Within DFT (r2SCAN), an O atom (neighbours Ga at 1.85 Å (which has 4 O), Zn at 1.93 Å (4 O), Zn at 2.05 Å (4 O), Zn at 2.12 Å (4 O); 3.62 Å from the defect) at an O vacancy holding one H (charge +1; as H on metal; the missing O was bonded to 1 In, 1 Ga and 1 Zn; nearest metals Ga at 1.6 Å, Zn at 2.0 Å, In at 2.4 Å, Zn at 3.5 Å and Zn at 3.7 Å) in a-In–Ga–Zn–O with cation ratio In:Ga:Zn = 2:1:2 (remark: such values missed their lab check; a learned potential made the glass) is found to have a quadrupole coupling C_Q of ¹⁷O of -3.17 MHz and a field-gradient asymmetry η of 0.16.
Within r2SCAN with semicore states, an O atom (bonded to 2 In and 1 Zn at 1.99 to 2.08 Å) in a-InGaZnO$_{4}$ (non-defective cell, melt-quench realization 5) (remark: such values missed their lab check; a learned potential made the glass) is found to have a quadrupole coupling C_Q of ¹⁷O of 3.18 MHz.